Relaxed structures from a DFT study of Fe on B's site at the As core of the 90° Shockley partial in BAs (F-43m)

They can include metastable forms and reference structures, such as a clean host or a free molecule. Learned potentials proposed many of the starting structures, and made any amorphous part.

The defect in the dipole's cell (As288B287Fe, net moment 5 μB), relaxed in r2SCAN:
576
Lattice="16.5858 -16.6472 0.0114 18.557 16.6472 -0.0169 0 0 13.5337" pbc="T T T"
As 17.331 -14.211 0.021
B 19.252 -13.522 0.01
As 13.283 -11.444 0.015
B 15.237 -10.741 0.016
B 21.08 -10.711 0.006
As 9.262 -8.679 0.009
As 15.2 -8.66 0.013
As 17.183 -5.885 0.012
As 22.995 -5.916 0.001
B 24.938 -5.259 0.019
B 7.254 -5.171 0.009
B 13.261 -5.172 0.007
B 19.147 -5.198 0.006
As 24.968 -3.208 0.029
As 7.189 -3.08 0.002
As 13.339 -3.082 0.006
As 19.226 -3.124 0.008
B 3.214 -2.433 0.024
B 21.199 -2.446 0
As 15.57 -0.321 0.015
B 0.987 0.349 0.032
B 17.558 0.36 0.001
As 17.792 2.43 0.007
As 29.996 2.374 0.016
As 6.495 2.484 0.005
As 12.064 2.555 0.023
B 25.82 3.014 0.034
B 19.781 3.122 0.005
B 31.937 3.125 0.01
B 14 3.182 0.009
As 25.842 5.133 0.014
As 14.076 5.231 0.009
As 19.887 5.196 0.006
B 27.832 5.844 0.002
B 16.019 5.905 0.006
B 21.869 5.876 0.008
As 10.256 7.977 -0.007
As 16.053 7.965 0.006
As 21.901 7.962 0.006
B 12.194 8.638 0.015
B 17.993 8.66 0.003
B 23.869 8.654 0.01
As 12.184 10.676 0.032
As 17.976 10.731 0.001
As 23.856 10.75 0.003
B 14.105 11.373 -0.005
B 19.912 11.431 0.001
As 19.837 13.507 0.001
B 15.942 14.177 -0.008
B 26.909 -2.582 0.108
As 2.991 -0.344 0.064
B 6.744 0.39 0.077
B 11.605 0.572 0.296
As 27.214 -0.588 0.41
B 9.952 0.564 0.991
As 18.24 -8.735 1.536
As 29.49 -0.561 1.542
As 9.329 2.54 1.526
B 10.277 -5.124 1.648
As 10.303 -3.006 1.589
B 7.368 5.965 1.642
As 14.405 -14.22 1.71
B 16.334 -13.504 1.712
As 16.235 -11.432 1.705
As 22.046 -11.402 1.692
B 12.245 -10.789 1.703
B 18.195 -10.782 1.675
As 12.192 -8.672 1.678
As 23.94 -8.651 1.677
B 8.282 -7.964 1.707
B 14.151 -7.973 1.68
B 20.131 -7.965 1.671
B 25.881 -8.004 1.696
As 25.876 -5.976 1.705
As 14.224 -5.87 1.707
As 20.099 -5.894 1.697
As 8.287 -5.838 1.696
B 22.049 -5.217 1.694
B 16.199 -5.139 1.679
As 4.243 -3.105 1.717
As 16.283 -3.073 1.687
As 22.117 -3.147 1.697
B 29.703 -2.585 1.695
B 24.068 -2.49 1.713
B 6.199 -2.368 1.729
B 12.386 -2.35 1.681
B 18.288 -2.413 1.696
As 24.239 -0.406 1.682
As 18.482 -0.343 1.689
B 20.486 0.348 1.666
B 33.23 0.343 1.683
B 14.694 0.374 1.724
As 3.645 2.446 1.705
As 14.899 2.447 1.702
As 20.743 2.416 1.689
B 28.865 2.977 1.703
B 16.862 3.13 1.701
B 22.779 3.078 1.692
B 5.521 3.19 1.687
B 11.179 3.307 1.684
As 28.819 5.116 1.693
As 16.964 5.2 1.698
As 22.855 5.168 1.696
As 11.206 5.31 1.693
B 24.855 5.834 1.716
B 13.142 5.938 1.698
B 18.925 5.893 1.697
As 13.161 7.973 1.705
As 18.964 7.968 1.696
As 24.871 7.954 1.702
B 15.09 8.657 1.698
B 20.921 8.663 1.696
As 15.073 10.711 1.697
As 20.908 10.745 1.694
B 16.993 11.418 1.692
B 22.862 11.455 1.695
As 16.92 13.485 1.686
B 18.83 14.197 1.69
As 18.617 16.288 1.698
B 27.806 -5.321 1.755
As 27.8 -3.294 1.798
As 12.729 -0.28 1.767
B 3.967 0.369 1.768
As 26.734 2.313 1.774
As 6.035 -0.27 1.867
B 26.194 0.284 1.937
As 9.847 -0.238 3.027
B 8.352 3.276 3.248
B 9.404 -2.299 3.29
As 32.277 -0.387 3.343
B 23.31 0.314 3.345
B 30.228 0.3 3.316
As 8.334 5.298 3.313
As 17.334 -14.205 3.404
B 19.247 -13.498 3.406
As 13.254 -11.486 3.397
As 19.16 -11.434 3.398
B 15.197 -10.79 3.397
B 21.078 -10.726 3.391
As 9.269 -8.682 3.398
As 14.991 -8.735 3.395
As 21.045 -8.67 3.389
B 11.236 -7.953 3.386
Fe 17.148 -7.961 3.395
B 22.975 -7.984 3.376
As 22.974 -5.943 3.386
As 11.252 -5.833 3.369
As 17.194 -5.67 3.393
B 24.915 -5.317 3.391
B 13.248 -5.156 3.398
B 7.306 -5.111 3.397
B 19.179 -5.145 3.391
As 24.93 -3.298 3.397
As 30.641 -3.211 3.408
As 13.307 -3.059 3.407
As 19.25 -3.089 3.389
As 7.297 -2.975 3.392
B 3.197 -2.436 3.4
B 15.337 -2.395 3.404
B 21.205 -2.42 3.386
As 21.36 -0.354 3.371
As 2.972 -0.345 3.415
As 15.552 -0.323 3.439
B 0.995 0.354 3.391
B 11.79 0.398 3.442
B 17.565 0.358 3.409
As 17.797 2.43 3.392
As 23.716 2.369 3.414
As 29.953 2.369 3.376
As 12.027 2.483 3.372
As 6.472 2.554 3.393
B 13.975 3.147 3.391
B 19.79 3.119 3.385
B 31.907 3.091 3.378
As 25.839 5.128 3.434
As 14.063 5.211 3.389
As 19.892 5.197 3.386
B 27.834 5.837 3.395
B 16.012 5.893 3.388
B 21.876 5.879 3.387
B 10.253 5.969 3.376
As 10.256 7.993 3.388
As 16.047 7.956 3.387
As 21.911 7.972 3.385
B 12.197 8.638 3.401
B 17.988 8.655 3.387
B 23.885 8.673 3.39
As 12.19 10.67 3.421
As 17.972 10.726 3.384
As 23.884 10.784 3.384
B 14.102 11.383 3.396
B 19.907 11.426 3.384
As 19.828 13.5 3.38
B 15.939 14.178 3.376
B 26.828 -2.595 3.506
B 25.811 3.009 3.477
B 6.926 0.559 3.693
As 26.516 -0.593 3.809
B 8.57 0.555 4.402
As 24.228 -0.561 4.929
As 9.19 2.52 4.926
As 10.29 -3.005 5.041
B 33.22 0.342 5.047
B 7.375 5.953 5.03
As 14.39 -14.224 5.089
B 16.325 -13.511 5.095
As 16.23 -11.438 5.095
As 22.043 -11.393 5.092
B 12.27 -10.756 5.092
B 18.191 -10.788 5.123
As 12.208 -8.656 5.1
As 23.944 -8.654 5.066
B 8.28 -7.968 5.092
B 14.162 -7.964 5.111
B 20.123 -7.975 5.111
B 25.879 -7.987 5.087
As 25.875 -5.957 5.096
As 14.232 -5.869 5.082
As 20.089 -5.908 5.086
As 8.286 -5.845 5.086
B 27.81 -5.306 5.123
B 22.034 -5.24 5.079
B 10.271 -5.125 5.067
B 16.205 -5.139 5.11
As 22.086 -3.188 5.078
As 4.223 -3.124 5.084
As 16.293 -3.076 5.107
B 24.026 -2.575 5.075
B 29.661 -2.509 5.088
B 6.158 -2.372 5.082
B 18.296 -2.413 5.086
B 12.337 -2.345 5.121
As 29.478 -0.417 5.058
As 18.494 -0.341 5.094
B 3.847 0.365 5.12
B 14.577 0.38 5.146
B 20.476 0.354 5.072
As 14.884 2.446 5.091
As 20.73 2.422 5.084
As 3.642 2.452 5.09
B 16.858 3.125 5.083
B 22.748 3.1 5.084
B 28.947 3.081 5.097
B 5.525 3.209 5.091
B 11.129 3.178 5.059
As 11.177 5.236 5.063
As 16.962 5.199 5.081
As 22.845 5.182 5.084
As 28.869 5.17 5.085
B 13.121 5.902 5.081
B 18.926 5.889 5.079
B 24.842 5.857 5.101
As 13.149 7.951 5.088
As 18.963 7.964 5.078
As 24.866 7.964 5.086
B 15.086 8.639 5.079
B 20.92 8.656 5.078
As 15.074 10.693 5.078
As 20.904 10.738 5.074
B 16.992 11.416 5.075
B 22.855 11.442 5.074
As 16.924 13.488 5.07
B 18.837 14.198 5.072
As 18.631 16.289 5.06
As 27.798 -3.276 5.16
As 5.8 -0.29 5.172
As 12.497 -0.256 5.241
As 26.981 2.345 5.166
As 18.233 -8.743 5.255
B 27.528 0.305 5.327
As 8.676 -0.268 6.405
B 9.134 -2.329 6.665
As 21.43 -0.376 6.729
As 32.356 -0.379 6.749
B 23.482 0.307 6.701
B 30.413 0.303 6.716
As 23.751 2.374 6.746
B 8.349 3.255 6.66
As 8.326 5.281 6.716
As 17.331 -14.212 6.791
B 19.252 -13.523 6.803
As 19.171 -11.463 6.804
As 13.283 -11.444 6.784
B 15.237 -10.742 6.787
B 21.08 -10.71 6.782
As 9.263 -8.679 6.791
As 15.2 -8.66 6.781
As 21.081 -8.652 6.795
B 11.226 -7.964 6.782
B 17.166 -7.97 6.827
B 23.006 -7.964 6.772
As 11.264 -5.855 6.753
As 17.184 -5.886 6.779
As 22.994 -5.916 6.772
B 24.938 -5.259 6.787
B 7.254 -5.171 6.777
B 13.261 -5.172 6.775
B 19.147 -5.199 6.777
As 24.968 -3.208 6.797
As 30.643 -3.226 6.763
As 7.189 -3.08 6.769
As 13.339 -3.082 6.778
As 19.226 -3.124 6.777
B 3.214 -2.433 6.79
B 15.348 -2.387 6.79
B 21.199 -2.446 6.768
As 2.991 -0.344 6.832
As 15.57 -0.321 6.797
B 0.987 0.349 6.799
B 6.744 0.39 6.844
B 17.558 0.36 6.774
As 17.792 2.43 6.777
As 29.995 2.374 6.783
As 6.495 2.484 6.772
As 12.065 2.555 6.79
B 25.819 3.014 6.803
B 19.781 3.122 6.774
B 31.937 3.125 6.777
B 14 3.182 6.776
As 25.843 5.132 6.784
As 14.076 5.231 6.775
As 19.887 5.196 6.774
B 27.832 5.844 6.774
B 10.252 5.947 6.752
B 16.019 5.905 6.772
B 21.869 5.876 6.776
As 10.256 7.977 6.76
As 16.053 7.965 6.772
As 21.901 7.962 6.773
B 12.194 8.638 6.781
B 17.992 8.66 6.769
B 23.87 8.654 6.778
As 12.184 10.676 6.798
As 17.976 10.731 6.768
As 23.856 10.75 6.77
B 14.105 11.373 6.763
B 19.912 11.431 6.767
As 19.837 13.507 6.767
B 15.942 14.177 6.76
B 26.909 -2.583 6.876
B 11.605 0.572 7.063
As 27.213 -0.589 7.179
B 9.952 0.564 7.758
As 29.491 -0.557 8.312
As 9.33 2.54 8.291
B 10.277 -5.123 8.417
As 10.302 -3.005 8.357
As 24.237 -0.408 8.449
B 20.484 0.344 8.435
B 7.371 5.965 8.411
As 14.409 -14.216 8.477
B 16.336 -13.505 8.481
As 16.239 -11.432 8.476
As 22.05 -11.403 8.462
B 12.253 -10.783 8.474
B 18.177 -10.738 8.477
As 12.229 -8.671 8.467
As 18.141 -8.662 8.496
As 23.951 -8.652 8.452
B 8.277 -7.964 8.48
B 14.209 -7.97 8.472
B 20.088 -7.963 8.471
B 25.889 -8.004 8.466
As 25.878 -5.975 8.473
As 14.23 -5.874 8.471
As 20.099 -5.897 8.468
As 8.286 -5.839 8.464
B 27.808 -5.32 8.522
B 16.214 -5.19 8.471
B 22.049 -5.218 8.464
As 22.114 -3.151 8.465
As 4.243 -3.107 8.484
As 16.293 -3.106 8.476
B 29.704 -2.582 8.463
B 24.066 -2.491 8.481
B 6.199 -2.369 8.496
B 12.384 -2.35 8.451
B 18.285 -2.423 8.467
As 12.729 -0.279 8.535
As 18.481 -0.349 8.459
B 33.231 0.345 8.451
B 3.969 0.364 8.538
B 14.692 0.379 8.497
As 26.736 2.313 8.543
As 3.65 2.437 8.48
As 20.742 2.413 8.457
As 14.897 2.45 8.472
B 28.87 2.982 8.471
B 16.861 3.131 8.469
B 22.777 3.076 8.459
B 5.523 3.188 8.456
B 11.18 3.307 8.45
As 28.824 5.119 8.462
As 16.963 5.201 8.465
As 22.854 5.167 8.464
As 11.207 5.31 8.459
B 24.854 5.833 8.484
B 13.143 5.939 8.464
B 18.925 5.893 8.464
As 13.162 7.973 8.471
As 18.963 7.968 8.462
As 24.868 7.954 8.472
B 15.091 8.658 8.464
B 20.92 8.662 8.462
As 15.074 10.711 8.464
As 20.908 10.745 8.461
B 16.994 11.418 8.459
B 22.861 11.454 8.462
As 16.92 13.485 8.453
B 18.83 14.197 8.457
As 18.617 16.287 8.464
As 27.802 -3.293 8.566
As 6.036 -0.273 8.634
B 26.193 0.284 8.705
As 9.846 -0.237 9.793
B 8.355 3.274 10.014
B 22.98 -7.982 10.143
As 11.255 -5.833 10.135
B 9.402 -2.298 10.057
As 21.35 -0.369 10.138
As 32.279 -0.385 10.11
B 23.303 0.306 10.111
B 30.237 0.31 10.083
As 29.966 2.384 10.143
As 12.027 2.485 10.138
B 31.926 3.117 10.144
As 8.338 5.295 10.08
B 10.256 5.969 10.143
As 19.828 13.498 10.147
B 15.94 14.18 10.143
As 17.335 -14.209 10.171
B 19.248 -13.501 10.173
As 13.281 -11.449 10.164
As 19.158 -11.434 10.165
B 15.237 -10.745 10.164
B 21.077 -10.724 10.158
As 9.272 -8.682 10.165
As 15.202 -8.662 10.162
As 21.048 -8.667 10.157
B 11.245 -7.954 10.153
B 17.162 -7.968 10.161
As 17.181 -5.89 10.16
As 22.977 -5.943 10.153
B 24.918 -5.317 10.158
B 13.253 -5.159 10.165
B 19.144 -5.201 10.158
B 7.305 -5.111 10.164
As 24.931 -3.298 10.164
As 30.643 -3.209 10.174
As 13.309 -3.062 10.174
As 19.223 -3.129 10.156
As 7.296 -2.975 10.159
B 3.196 -2.44 10.167
B 15.34 -2.402 10.171
B 21.188 -2.445 10.152
As 2.972 -0.351 10.182
As 15.553 -0.327 10.206
B 0.996 0.352 10.158
B 11.789 0.399 10.208
B 17.564 0.357 10.175
As 17.797 2.429 10.159
As 23.712 2.364 10.181
As 6.476 2.551 10.16
B 25.811 3.008 10.244
B 19.788 3.118 10.152
B 13.974 3.151 10.158
As 25.839 5.127 10.201
As 14.063 5.214 10.156
As 19.891 5.196 10.153
B 27.835 5.838 10.162
B 16.011 5.894 10.155
B 21.875 5.879 10.153
As 10.265 7.993 10.154
As 16.047 7.956 10.154
As 21.908 7.971 10.152
B 12.203 8.639 10.168
B 17.988 8.655 10.154
B 23.88 8.672 10.156
As 12.192 10.67 10.188
As 17.971 10.726 10.151
As 23.883 10.784 10.15
B 14.104 11.384 10.162
B 19.906 11.425 10.151
B 26.828 -2.594 10.273
B 6.927 0.557 10.461
As 26.515 -0.591 10.577
B 8.571 0.554 11.17
As 24.226 -0.564 11.696
As 9.192 2.519 11.694
As 12.245 -8.654 11.844
As 18.136 -8.667 11.828
As 23.956 -8.655 11.825
B 20.082 -7.972 11.846
As 20.09 -5.911 11.848
B 22.035 -5.241 11.843
B 10.271 -5.124 11.831
As 22.083 -3.191 11.844
As 10.289 -3.005 11.806
B 24.024 -2.577 11.84
B 6.158 -2.373 11.849
B 18.293 -2.421 11.849
As 29.48 -0.413 11.822
B 20.474 0.35 11.838
B 33.222 0.344 11.813
As 3.646 2.443 11.849
As 20.729 2.42 11.849
B 16.857 3.127 11.848
B 11.13 3.178 11.826
As 11.178 5.236 11.83
As 16.961 5.199 11.847
As 28.875 5.174 11.849
B 13.122 5.904 11.848
B 18.925 5.889 11.845
B 7.379 5.952 11.795
As 18.962 7.964 11.845
B 15.087 8.639 11.846
B 20.919 8.656 11.845
As 15.075 10.693 11.845
As 20.903 10.737 11.841
B 16.992 11.416 11.842
B 22.854 11.441 11.842
As 16.924 13.488 11.837
B 18.837 14.197 11.839
As 18.631 16.288 11.827
As 14.394 -14.22 11.856
B 16.328 -13.511 11.861
As 16.234 -11.436 11.857
As 22.047 -11.396 11.855
B 12.278 -10.75 11.855
B 18.173 -10.743 11.853
B 8.275 -7.968 11.853
B 14.218 -7.962 11.853
B 25.887 -7.987 11.85
As 25.878 -5.956 11.862
As 14.238 -5.872 11.851
As 8.285 -5.845 11.851
B 27.812 -5.305 11.89
B 16.22 -5.189 11.852
As 27.8 -3.274 11.926
As 4.223 -3.125 11.852
As 16.304 -3.109 11.852
B 29.663 -2.506 11.854
B 12.335 -2.345 11.885
As 5.801 -0.293 11.939
As 18.493 -0.347 11.857
B 3.849 0.359 11.884
B 14.575 0.385 11.907
As 26.985 2.347 11.931
As 14.883 2.449 11.855
B 22.746 3.099 11.85
B 28.952 3.086 11.862
B 5.527 3.207 11.855
As 22.844 5.181 11.85
B 24.84 5.857 11.866
As 13.151 7.952 11.856
As 24.862 7.964 11.85
As 12.496 -0.255 12.007
B 27.529 0.307 12.093
As 8.677 -0.269 13.173
B 9.134 -2.33 13.431
B 8.349 3.255 13.427
As 19.171 -11.462 13.529
As 21.081 -8.652 13.522
B 11.226 -7.964 13.521
B 17.166 -7.969 13.499
B 23.007 -7.965 13.514
As 11.264 -5.854 13.515
As 30.644 -3.227 13.528
B 15.348 -2.387 13.528
As 21.43 -0.376 13.495
As 32.356 -0.379 13.515
B 23.482 0.307 13.467
B 30.414 0.304 13.483
As 23.751 2.374 13.511
As 8.326 5.281 13.483
B 10.252 5.947 13.519
